First-principles data

With r2SCAN+D3(BJ), we obtain for the (010) face of ordered Cd0.8Hg0.2Se0.4Te0.6 (space group R3m) (6.7-Å-thick slab) a calculated smallest direct gap of 1.631 eV. Calculations on the (101) face of TaSn2 (space group I4/mcm) (6.5-Å-thick slab) with r2SCAN+SOC yield a calculated band gap of 0.00 eV. Calculations on the (110) face of wolframite-type ScTaO4 (11.0-Å-thick slab) with DFT (PBEsol) yield an ionization energy of 6.57 eV. With DFT (r2SCAN), we obtain for silicon on the carbon site (Si_C) (site 5 of 6) in Cr3Ta2NbC6 (space group P3m1) (substituted fraction x = 1/24) (remark: doubtful) a substitution energy of 1.89 eV. With DFT (LDA), we obtain for a neutral Te vacancy (site 3 of 3) in Hf3S2SeTe3 (space group Cm) (27-atom cell) a density of states within about 0.4 eV of the Fermi level of 0.377 states/eV per atom. With DFT (PBEsol), we obtain for the (11-20) face of InGa3BP5 (space group R3m) (5.7-Å-thick slab) (remark: doubtful: the cells may differ in a second way, such as a distortion that only some of them made, so their differences needn't come from the stated change) a calculated band gap of 0.24 eV. With hybrid DFT (HSE06), we obtain for the neutral niobium self-interstitial (Nb_i) in InNbO4 (space group Pnc2) (periodic cell with 24 atoms) a largest shift of a host atom of 0.177 Å. Calculations on V3C (space group Pmmn) with r2SCAN+D3(BJ) yield a density of states within about 0.2 eV of the Fermi level of 0.544 states/eV per atom. With r2SCAN+SOC, we obtain for Ge substituting for C (next to 4 Si) in Ta2TiSi2C5 (space group P3m1) (1 in 15) a substitution energy of 1.39 eV. Calculations on the (101) face of PtIn2 (space group I4/mcm) (8.5-Å-thick slab) with DFT (r2SCAN) yield a density of states within about 0.2 eV of the Fermi level of 0.466 states/eV per atom. Calculations on the (311) surface of Ta (space group Im-3m) (4.5 Å film) with vdW-DF2 yield a density of states within about 0.2 eV of the Fermi level of 1.171 states/eV per atom. With DFT (PBEsol), we obtain for a (10-10)-oriented film of Sr6RhSb2 (≈8-Å-thick layer with the outermost Sr substituted by Ba, indices in the ordered crystal's lattice basis) a mean distance to the nearest neighbour of 3.221 Å, a height between the outermost atoms of 6.809 Å and a distance from a replaced site to the nearest atom of the rest of the film of 3.261 Å. Calculations on the (110) face of Co3Al (space group Fm-3m) (5.9-Å-thick slab) with HISS (remark: doubtful: the cells may be in different spin or electronic states, so their differences needn't come from the stated change) yield a net magnetic moment of 1.31 μB/atom. Calculations on Co2RuNiCu3 (space group Amm2) with DFT (PBEsol) yield a formation energy of 0.15 eV/atom. With DFT (r2SCAN), we obtain for germanium on the aluminum site (Ge_Al) (next to 1 As and 3 P) in ordered AlP0.4As0.4Sb0.2 (space group Cm) (substituted fraction x = 1/15) a calculated gap between filled and empty levels of 0.000 eV. Calculations on the (010) face of orthorhombic NiGe (space group Pnma) (3.4-Å-thick slab) with DFT (r2SCAN) yield a mean distance to the nearest neighbour of 2.346 Å, a distance between the film's outermost nuclei of 2.548 Å and a shortest distance between two atoms of 2.346 Å. With DFT (PBEsol), we obtain for oxygen on the boron site (O_B) in Pd5Cu5B2 (space group F-43m) (substituted fraction x = 1/4) a substitution energy of 0.59 eV. Calculations on BaFe2B2O7 (space group R32) with DFT (r2SCAN) (remark: not the ground state) yield a calculated widest gap near the Fermi level of 1.923 eV and a calculated gap between filled and empty levels of 1.923 eV. With MGGAC, we obtain for In2Al (space group C2/c) a density of states within about 0.2 eV of the Fermi level of 0.421 states/eV per atom. With HSEsol, we obtain for a neutral Mo vacancy (next to 1 V and 7 W) in VW5Mo6 (space group Immm) (24-atom cell) a density of states within about 0.4 eV of the Fermi level of 0.404 states/eV per atom. Calculations on HfNb2VN4 (space group P3m1) with PET-OMat-S (machine-learned potential) yield an elastic constant C44 of 103.2 GPa, a Poisson's ratio (Hill average) of 0.298, a longitudinal speed of sound in a polycrystal of 7.161 km/s, a transverse speed of sound in a polycrystal of 3.839 km/s and an elastic Debye temperature of 582.1 K. Calculations on LuSeO3Cl (space group Pnma) with MACE-MPA-0 (machine-learned potential) yield a volume of 18.3 Å³/atom. Calculations on ordered Mo0.5W0.5Fe2Pt3 (space group I4/mmm) with TM (remark: doubtful: it includes the strain energy of another functional's geometry) yield a formation energy of -0.23 eV/atom. Calculations on a neutral indium-on-gallium antisite defect (In_Ga) (site 1 of 2) in InGa2P3 (space group R3) (periodic cell with 24 atoms) with hybrid DFT (HSE06) yield a mean outward shift of the defect site's first shell of neighbours of 0.133 Å and a largest shift of a host atom of 0.143 Å. Calculations on Ti6In2Se (space group Fm-3m) with DFT (r2SCAN) yield a formation energy of -0.40 eV/atom. Calculations on rosiaite-type PbSb2O6 with DFT (PBEsol) yield a formation energy of -1.52 eV/atom. Calculations on the (11-20) surface of Cr2ZnC (space group R-3m) (8.4 Å film) with DFT (PBEsol) yield a work function of 4.11 eV. With SOGGA, we obtain for I substituting for Te in Y5Ni2Te (space group Fmmm) (1 in 4) a substitution energy of 0.96 eV. Calculations on a 2D form of ordered MgBr0.5I1.5 (space group Pm) (3 layers thick) with r2SCAN+rVV10 yield a mean electron effective mass of 0.42 m_e. Calculations on a neutral tin vacancy defect (Vac_Sn) in Nb4SnC2S (space group P-6m2) (32-atom supercell, referenced to the pure elements) with PET-OMAD-S (machine-learned potential) yield a formation energy of 1.53 eV. With optB88-vdW, we obtain for a neutral palladium-on-gold antisite defect (Pd_Au) (8-fold site) in SrPdAu4 (space group P-6m2) (periodic cell with 36 atoms) (remark: doubtful) a density of states within about 0.4 eV of the Fermi level of 0.250 states/eV per atom. Calculations on the (001) face of Pd5Ag2 (space group C2/c) (10.7-Å-thick slab) with HISS yield a calculated band gap of 0.00 eV.